First-principles data

Calculations on Cu incorporated on the Zn sublattice (site 1 of 2) in orthorhombic ordered Mg0.25Zn0.75O (Amm2, no. 38) (1 in 12) with DFT-PBE yield a total spin magnetic moment of the cell of 1 μ_B and a maximum spin magnetic moment on a single atom of 0.571 μ_B.

With DFT-r2SCAN, we obtain for N incorporated on the O sublattice in wurtzite zinc monoxide (P63mc, no. 186) (4.17% N) a total spin magnetic moment of the cell of 1 μ_B and a maximum spin magnetic moment on a single atom of 0.318 μ_B.

Calculations on a neutral missing P atom (site 4 of 4) in monoclinic In2GaAl3P6 (Cm, no. 8) (36-atom cell) with PW91 (remark: doubtful) yield a total spin magnetic moment of the cell of 0.440 μ_B and a maximum spin magnetic moment on a single atom of 0.051 μ_B.

With DFT-PBE, we obtain for S incorporated on the N sublattice (site 1 of 2) in beta-trisilicon tetranitride (P63/m, no. 176) (1 in 16) (remark: doubtful) a total spin magnetic moment of the cell of 0.143 μ_B and a maximum spin magnetic moment on a single atom of 0.008 μ_B.

Calculations on a neutral In vacancy (site 2 of 2) in In6GaAlN8 (P3m1) (32-atom cell) with DFT-PBEsol yield a total spin magnetic moment of the cell of 2.988 μ_B and a maximum spin magnetic moment on a single atom of 0.498 μ_B.

Calculations on Cd incorporated on the In sublattice (site 2 of 4) in orthorhombic In4Ga2P3Sb3 (Pmm2, no. 25) (12.5% Cd) with DFT (LDA) (remark: doubtful) yield a total spin magnetic moment of the cell of 0.000 μ_B and a maximum spin magnetic moment on a single atom of 0.000 μ_B.

Calculations on P incorporated on the O sublattice in cubic strontium titanium trioxide (Pm-3m, no. 221) (1 in 24) with DFT-r2SCAN yield a total spin magnetic moment of the cell of 1 μ_B and a maximum spin magnetic moment on a single atom of 0.330 μ_B.

Calculations on a neutral missing Ga atom (site 2 of 3) in trigonal InGa3Al2Sb6 (P3m1, no. 156) (36-atom cell) with DFT-PBE (remark: doubtful: the moment doesn't fit the electron count, so bands are partly filled on this k-mesh) yield a total spin magnetic moment of the cell of 0.628 μ_B and a maximum spin magnetic moment on a single atom of 0.201 μ_B.

With DFT-PBEsol, we obtain for a neutral missing Cd atom (next to 4 Se) in tetragonal ordered CdSe0.5S0.5 (P-4m2, no. 115) (24-atom cell) (remark: doubtful) a total spin magnetic moment of the cell of 0.290 μ_B and a maximum spin magnetic moment on a single atom of 0.034 μ_B.

Calculations on B substituting for C in CsCNS (Pnma) (25% B) with DFT (LDA) yield a total spin magnetic moment of the cell of 1 μ_B and a maximum spin magnetic moment on a single atom of 0.585 μ_B.

With DFT-PBE, we obtain for a neutral Al-on-As antisite (next to 4 Al) in InAl2PAs2 (Imm2) (30-atom cell) a total spin magnetic moment of the cell of 1.939 μ_B and a maximum spin magnetic moment on a single atom of 0.137 μ_B.

Calculations on a neutral missing K atom in parascandolaite (potassium trifluoromagnesate) (40-atom cell) with DFT (LDA) (remark: doubtful) yield a total spin magnetic moment of the cell of 0.000 μ_B and a maximum spin magnetic moment on a single atom of 0.000 μ_B.

With DFT-r2SCAN, we obtain for a neutral B interstitial in GaBSb2 (P-4m2) (32-atom cell) a total spin magnetic moment of the cell of 1.017 μ_B and a maximum spin magnetic moment on a single atom of 0.145 μ_B.

With DFT-PBE, we obtain for P incorporated on the S sublattice (next to 3 Sn) in rhombohedral ZrSn3S8 (R-3m, no. 166) (1 in 16) a total spin magnetic moment of the cell of 1 μ_B and a maximum spin magnetic moment on a single atom of 0.482 μ_B.

With DFT-PBEsol, we obtain for a neutral missing Ge atom (site 1 of 2) in tetragonal ordered Si0.5Ge2.5N4 (I-4, no. 82) (28-atom cell) a total spin magnetic moment of the cell of 4 μ_B.

With DFT-PBE, we obtain for Ba incorporated on the Y sublattice (site 1 of 3) in rhombohedral Y3LuO6 (R3, no. 146) (1 in 9) (remark: doubtful) a total spin magnetic moment of the cell of 0.996 μ_B.